cesium potassium nickel chloride CsKNiCl5 [Imm2]; DFT-LDA; formation enthalpy -1.46 eV/atom
Yb-Pd-Ir compound Yb2Pd3Ir [R-3m]; GGA-PBEsol (remark: doubtful: two programs disagree under PBEsol); mean atomic volume 17.8 Å³/atom
strontium tin oxide Sr2SnO4 [P42/ncm], point defect Se(O) (site 1 of 3), 1 out of 16; MACE-MPA-0 (machine-learned potential); energy of substitution 4.86 eV
LaNiAl4Ge2 [R-3m]; GGA-PBEsol; average DOS within approximately ±0.2 eV of the Fermi level 0.234 states/eV per atom; polycrystalline shear modulus in the Voigt-Reuss-Hill approximation 53.98 GPa; Hill Young's modulus EH 134.9 GPa; elastic constant C11 169.2 GPa; elastic constant C12 52.60 GPa; elastic constant C13 50.35 GPa